DFT results

[the RPA on a second structure type (on r2SCAN's orbitals)] MgTe (No. 216): random phase approximation (RPA) energy difference, rocksalt (RS) minus this structure = 49 meV atom⁻¹
[the RPA on a second structure type (on r2SCAN's orbitals)] wurtzite LiBr (P63mc): random phase approximation (RPA) energy difference, rocksalt (RS) minus this structure = 3 meV atom⁻¹